compound, symmetry, theory, result
Ti4AuIn, Cmmm, r2SCAN, Ti 3d partial density of states at the Fermi level per eV per Ti atom 0.78; Au 5d partial density of states at the Fermi level per eV per Au atom 0.077; In 5s partial density of states at the Fermi level per eV per In atom 0.014; In 5p partial density of states at the Fermi level per eV per In atom 0.34
Cr2Ru, Fd-3m, r2SCAN, compression modulus 274 GPa
Sc5NiIn4, P4/mmm, r2SCAN, zz component of the Ni electric-field-gradient tensor in its principal axis system 0.86 ×10²¹ V/m²; Ni quadrupolar asymmetry parameter η_Q 0.00; unsigned quadrupole coupling constant (QCC) of Ni 3.35 MHz; position of the highest-frequency peak in the nickel NQR spectrum 1.68 MHz
InNbF6, R-3m, r2SCAN, avg. Bader vol. (In) 28.2 Å^3; avg. Bader vol. (Nb) 8.5 Å^3; avg. Bader vol. (F) 16.3 Å^3
TiSnS4, P2/m, r2SCAN+rVV10, Ti–S nearest-neighbor distance 2.44 Å; Sn–S nearest-neighbor distance 2.53 Å
V2W5, C2/m, r2SCAN, real part of the dielectric function at 633 nm -0.99; imaginary part of the dielectric function at 633 nm 24
K3TaPoSe3, R3m, r2SCAN+rVV10, m_n* parallel to the (001) plane 1.9 m_0; effective electron mass in the c direction 0.89 m_0
Ba2ScO3Cl, P4/nmm, r2SCAN, splitting of the top two valence bands 0.00 eV
FrMnF4, P4/n, r2SCAN+U, depth of the other spin channel's band edge below the valence band maximum 2.11 eV; opposite-spin conduction band edge above the CBM 1.78 eV
Y2MoCoSi2C, Cm, r2SCAN, mean imaginary part of the interband dielectric function from 800 to 2500 nm 27
RhIr3Si4, Pm, r2SCAN, Rh 4d partial density of states at the Fermi level per eV per Rh atom 0.26; Ir 5d partial density of states at the Fermi level per eV per Ir atom 0.24; Si 3p partial density of states at the Fermi level per eV per Si atom 0.075
Ba2Pd3Cu, R-3m, r2SCAN, compression modulus 73 GPa